Computed values

TbB3O6 (C2) / HSE06 (remark: 4f levels left out) / calculated E_g^dir 6.87 eV
CsGeTe2 (P2_1/c) / r2SCAN+rVV10 / calculated E_g^dir 0.86 eV
ordered ZnI2.5Cl0.5 (C2) / r2SCANh / calculated E_g^dir 2.95 eV / calculated E_g (with SOC) 2.66 eV / density 4.11 g cm⁻³ / ΔE vs. competing phases 11 meV atom⁻¹
ThZrGe2NbN7 (Cmm2) / HSE06 / calculated E_g^dir 3.27 eV / calculated E_g (with SOC) 3.13 eV / density 6.66 g cm⁻³ / ΔE vs. competing phases 176 meV atom⁻¹
MgZn2BeS4 (I-42m) / r2SCANh / calculated E_g^dir 4.24 eV / density 3.22 g cm⁻³ / ΔE vs. competing phases 30 meV atom⁻¹
LaAl2N3 (Cmc2_1) / HSE06 / calculated E_g^dir 2.94 eV / calculated E_g (with SOC) 2.76 eV
Mg3Sb2 (I-42d) / HSE06 / calculated E_g^dir 1.71 eV
MnSiN2 (Pna21) / HSE06 / calculated E_g^dir 4.36 eV
PdUS2 (P21/c) / HSE06 / calculated E_g^dir 1.19 eV
RuBe4Si (F-43m) / HSE06 / calculated E_g^dir 0.40 eV
CaCu2O2 (P4_12_12) / r2SCAN+U / calculated E_g^dir 2.41 eV
Nb2MoO8 (Cm) / HSE06 / calculated E_g^dir 3.44 eV
Sn3SeS2 (Pnma) / HSE06 / calculated E_g^dir 1.34 eV
Mg2AlSbN4 (I-4) / HSE06 / calculated E_g^dir 3.34 eV / calculated E_g (with SOC) 3.34 eV
YCrGeO5 (Pbam) / r2SCAN+U / calculated E_g^dir 3.50 eV
ZrTeSe2 (Pm) / HSE06 / calculated E_g^dir 0.95 eV / calculated E_g (with SOC) 0.66 eV